DFT results

a-SiO2 (4.1 OH/nm²), reaction O-H* + MoO2Cl2 → O-MoO2Cl* + HCl at a full inhibitor layer of acetic acid (bound by AcOH + OH* → C2H3O2* + H2O; 3.4 per nm²), less one molecule per cell,, 1.45 nm² cell, gas at 10 Pa by transition-state theory on optB88-vdW//r2SCAN+rVV10 (remark: not checked against measurements; an unconfirmed saddle; one patch of a glass that a learned potential made; the slab has a lower form; with estimated vibrations) => Arrhenius activation energy at 400 °C, relative to the adsorbed state 0.76 eV, log10 of the first-order rate constant for reaction of the adsorbed species, in s⁻¹, at 400 °C 7.5, log10 of the reverse rate constant in s⁻¹ at 400 °C 10.2, base-10 logarithm of the reactive sticking coefficient, 400 °C -3.9
amorphous Al2O3 with 7.2 OH per nm², reaction [C4H10O3P]* + Ru(tmm)(CO)3 → [C4H10O3P]Ru(tmm)(CO)2* + CO (Ru(tmm)(CO)3 = tricarbonyl(trimethylenemethane)ruthenium) at a full inhibitor layer of butylphosphonic acid (bound by BuPO3H2 + OH* → PC4H10O3* + H2O; 5.4 per nm²), 1.11 nm² cell, gas at 10 Pa by transition-state theory on optB88-vdW//r2SCAN+rVV10 (remark: not checked against measurements; from a constrained structure, not a true saddle; one patch of a glass that a learned potential made; the reference layer relaxed to a lower form; the slab has a lower form; with estimated vibrations) => Arrhenius activation energy at 250 °C, relative to the adsorbed state 3.80 eV, log10 of the first-order rate constant for reaction of the adsorbed species, in s⁻¹, at 250 °C -24.6, base-10 logarithm of the reactive sticking coefficient, 250 °C -36.1
bare Cu(111), reaction C6H6N* + H2O → aniline + OH* at a full inhibitor layer of aniline (bound by aniline → C6H6N* + ½ H2; 5.4 per nm²), 1.48 nm² cell, gas at 10 Pa by transition-state theory on r2SCAN+rVV10 (remark: this method missed its lab check on layers' densities and losses; the reference surface relaxed to a lower form) => Arrhenius activation energy at 250 °C, relative to the adsorbed state 0.23 eV, log10(ν / s⁻¹) of the reaction out of the adsorbed state at 250 °C 12.7, log10 of the first-order rate constant for reaction of the adsorbed species, in s⁻¹, at 250 °C 10.5, log10 of the reverse rate constant in s⁻¹ at 250 °C 12.4, base-10 logarithm of the reactive sticking coefficient, 250 °C -4.9
amorphous HfO2 with 6.7 OH per nm², reaction [C4H4N]* + HfCl4 → Cl* + [C4H4N]HfCl3 at a full inhibitor layer of pyrrole (bound by pyrrole + OH* → C4H4N* + H2O; 3.3 per nm²), less one molecule per cell,, 1.19 nm² cell, gas at 10 Pa by transition-state theory on HSE06-D3(BJ)//r2SCAN+rVV10 (remark: not checked against measurements; from a constrained structure, not a true saddle; one patch of a glass that a learned potential made; the products lie above the transition state; with estimated vibrations) => Arrhenius activation energy at 250 °C, relative to the adsorbed state 1.47 eV, log10 of the first-order rate constant for reaction of the adsorbed species, in s⁻¹, at 250 °C -1.0, base-10 logarithm of the reactive sticking coefficient, 250 °C 0.0
β-Si3N4(0001) with 6.0 OH/nm² and 6.0 NH/nm², reaction O-H* + MoO2Br2 → O-MoO2Br* + HBr, 1.50 nm² cell, gas at 10 Pa by transition-state theory on ωB97M-V//r2SCAN+rVV10 (remark: r2SCAN+rVV10 missed its lab check on sticking probabilities; the slab has a lower form) => Arrhenius activation energy at 250 °C, relative to the adsorbed state 0.87 eV, log10 of the first-order rate constant for reaction of the adsorbed species, in s⁻¹, at 250 °C 5.2, log10 of the reverse rate constant in s⁻¹ at 250 °C 8.5, base-10 logarithm of the reactive sticking coefficient, 250 °C -6.0
bare Mo(110), reaction Mo(C6H6)2 → C12H11Mo* + H* (by C-H scission), 1.12 nm² cell, gas at 10 Pa by transition-state theory on r2SCAN+rVV10 (remark: this method missed its lab check on sticking probabilities; crowded by its periodic images; the adsorbed molecule has a nearly broken bond) => Arrhenius activation energy at 250 °C, relative to the adsorbed state 1.07 eV, log10(ν / s⁻¹) of the reaction out of the adsorbed state at 250 °C 13.3, log10 of the first-order rate constant for reaction of the adsorbed species, in s⁻¹, at 250 °C 2.9
bare tungsten(110), reaction Hf(NMe2)4 → C8H23HfN4* + H* (by C-H scission; Hf(NMe2)4 = tetrakis(dimethylamido)hafnium) at a full inhibitor layer of benzotriazole (bound by benzotriazole → C6H5N3*; 2.0 per nm²), less one molecule per cell,, 1.48 nm² cell, gas at 10 Pa by transition-state theory on rev-vdW-DF2//r2SCAN+rVV10 (remark: not checked against measurements; with estimated vibrations) => Arrhenius activation energy at 250 °C, relative to the adsorbed state 0.42 eV, log10 of the first-order rate constant for reaction of the adsorbed species, in s⁻¹, at 250 °C 9.0, log10 of the reverse rate constant in s⁻¹ at 250 °C 1.8, base-10 logarithm of the reactive sticking coefficient, 250 °C 0.0
bare platinum(111), reaction Ru(tmm)(CO)3 → Ru(tmm)(CO)2* + CO* (Ru(tmm)(CO)3 = tricarbonyl(trimethylenemethane)ruthenium) at a full inhibitor layer of butanethiol (bound by BuSH → C4H9S* + ½ H2; 5.4 per nm²), 1.67 nm² cell, gas at 10 Pa by transition-state theory on optB88-vdW//r2SCAN+rVV10 (remark: not checked against measurements; from a constrained structure, not a true saddle; with estimated vibrations) => Arrhenius activation energy at 250 °C, relative to the adsorbed state 3.41 eV, log10 of the first-order rate constant for reaction of the adsorbed species, in s⁻¹, at 250 °C -21.1, base-10 logarithm of the reactive sticking coefficient, 250 °C -34.5
bare Ru(0001), reaction Ru(EtCp)(NC4H4) → Ru(EtCp)* + NC4H4* (Ru(EtCp)(NC4H4) = (ethylcyclopentadienyl)(pyrrolyl)ruthenium) at a full inhibitor layer of (dimethylamino)trimethylsilane (bound by SiMe3(NMe2) → SiC5H14N* + ½ H2; 1.9 per nm²), less one molecule per cell,, 1.57 nm² cell, gas at 10 Pa by transition-state theory on r2SCAN+rVV10 (remark: not checked against measurements; from a constrained structure, not a true saddle; with estimated vibrations) => Arrhenius activation energy at 250 °C, relative to the adsorbed state 0.94 eV, log10(ν / s⁻¹) of the reaction out of the adsorbed state at 250 °C 13.1, log10 of the first-order rate constant for reaction of the adsorbed species, in s⁻¹, at 250 °C 4.0, log10 of the reverse rate constant in s⁻¹ at 250 °C 3.0, log10 of the forward rate per site in s⁻¹ at 250 °C, ignoring the reverse reaction 3.8
bare TiN(100), reaction [C4H9S]* + MoCl5 → Cl* + [C4H9S]MoCl4* at a full inhibitor layer of butanethiol (bound by BuSH → C4H9S* + ½ H2; 5.6 per nm²), 1.78 nm² cell, gas at 10 Pa by transition-state theory on r2SCAN+rVV10 (remark: not checked against measurements; from a constrained structure, not a true saddle; the adsorbed precursor is ionized, so this holds only at about one per cell; the reference layer relaxed to a lower form; the top may be a constrained point on the way into the layer; with estimated vibrations) => Arrhenius activation energy at 400 °C, relative to the adsorbed state 1.97 eV, log10(ν / s⁻¹) of the reaction out of the adsorbed state at 400 °C 11.3, log10 of the first-order rate constant for reaction of the adsorbed species, in s⁻¹, at 400 °C -3.5, log10 of the forward rate per site in s⁻¹ at 400 °C, ignoring the reverse reaction -9.7
hydroxylated m-ZrO2(-111) with 4.5 bridging OH/nm², reaction [C4H10O3P]H* + Ru(EtCp)2 → [C4H10O3P]Ru(EtCp)* + EtCpH (Ru(EtCp)2 = bis(ethylcyclopentadienyl)ruthenium) at a full inhibitor layer of butylphosphonic acid (bound by BuPO3H2 + OH* → PC4H10O3* + H2O; 4.5 per nm²), 1.33 nm² cell, gas at 10 Pa by transition-state theory on HSE06-D3(BJ)//r2SCAN+rVV10 (remark: not checked against measurements; the reference layer relaxed to a lower form; with estimated vibrations) => Arrhenius activation energy at 250 °C, relative to the adsorbed state 3.20 eV, log10 of the first-order rate constant for reaction of the adsorbed species, in s⁻¹, at 250 °C -18.4, log10 of the reverse rate constant in s⁻¹ at 250 °C 4.4, EA (Arrhenius) for volatile product desorption at 250 °C 0.84 eV, log10 of the desorption rate constant of the gaseous product in s⁻¹ at 250 °C 8.2, base-10 logarithm of the reactive sticking coefficient, 250 °C -30.2